Calculated properties

Compound & Symmetry & Theory & Remark & Formation enthalpy [eV per atom] \\
\hline
Ga2Sn4BiAs & P1, triclinic & PET-OMat-S (machine-learned potential) & - & 0.02 \\
Sn3SeTe5 & P3m1, trigonal & rev-vdW-DF2 & - & -0.15 \\
Na3ScCl6 & R3, rhombohedral & SCAN & doubtful: it includes the strain energy of another functional's geometry & -2.24 \\
AgCuCoSn & Pmmm, orthorhombic & r²SCAN+rVV10 & - & 0.25 \\